{"compound": "Si2GeN4", "space_group": "P1, no. 1", "method": "LDA", "calculated smallest direct gap [eV]": 3.886}
{"compound": "AlBAs2", "system": "atomically thin sheet", "method": "rSCAN", "calculated smallest direct gap [eV]": 1.817}
{"compound": "ordered HfS0.25Se1.75", "space_group": "Cm, no. 8", "system": "+2.4% biaxial strain parallel to (100), zero out-of-plane strain", "method": "PBE", "calculated smallest direct gap [eV]": 0.559}
{"compound": "ordered Sc0.375Al0.625N", "space_group": "Pm, no. 6", "method": "HSE06", "calculated smallest direct gap [eV]": 4.704}
{"compound": "ordered Bi2Se1.5Te1.5", "space_group": "C2, no. 5", "method": "optB86b-vdW", "calculated smallest direct gap [eV]": 0.548}
{"compound": "InGaAl2S6", "space_group": "P-3m1, no. 164", "method": "PBE", "calculated smallest direct gap [eV]": 1.066}
{"compound": "B2PN", "system": "atomically thin sheet", "method": "HSE03", "calculated smallest direct gap [eV]": 2.566}
{"compound": "ordered Mg0.5Cd0.5Cl2", "system": "atomically thin sheet", "method": "HSE06", "calculated smallest direct gap [eV]": 5.881}